Compound & Space group & System & Functional & Remark & Ionisation energy [eV] \\
\hline
chalcopyrite CuGaTe2 & I-42d & (110) surface plane, 6.4 Å thick film & r2SCAN & - & 5.09 \\
NbS3-I & P-1 & sheet, 1 layer & GAM & - & 4.86 \\
CdZn2Te3 & Imm2 & (010) surface, 19.7 Å film & LDA & - & 5.37 \\
Mn3ReO6 & P2_1/c & (010) surface plane, 5.2 Å thick film & HSEsol & not the ground state; doubtful: this k-mesh is coarse for a metal & 5.59 \\
Na4TlI5 & Immm & (010) surface plane, 13.2 Å thick film & PBEsol & - & 5.50 \\
KH2N & P2_12_12 & (100) surface plane, 9.2 Å thick film & PBEsol & - & 3.35 \\
CdHg2SeTe2 & Imm2 & (100) surface plane, 11.3 Å thick film & HSE06 & - & 5.51 \\
PtS2Cl2 & C2/m & sheet, 3 layers & r²SCAN+D3(BJ) & - & 7.10 \\
Mg2NiO3 & P-3m1 & (11-20) surface plane, 6.0 Å thick film & r²SCAN+rVV10 & - & 4.30 \\
Cs2CaI4 & I4/mmm & (100) surface, 15.1 Å film & optPBE-vdW & - & 5.58 \\
ordered Sc0.75In0.25N & Pmmn & (010) surface plane, 11.3 Å thick film & PBEsol & - & 3.89 \\
CoO8Cl2 & R-3 & nanosheet, 2-layer-thick film & mBEEF & - & 8.15 \\
RuAsSe & P2_1/c & (100) surface plane, 11.2 Å thick film & r2SCAN & - & 5.19 \\
AgCrP2S6 & P2/c & sheet, 1 layer & rVV10 & not the ground state & 6.19 \\
BiAs3Se6 & P2_1/m & (010) surface plane, 3.8 Å thick film & LDA & - & 5.54 \\
InScO3 & R3m & (11-20) surface, 6.8 Å film & PBEsol & - & 6.15 \\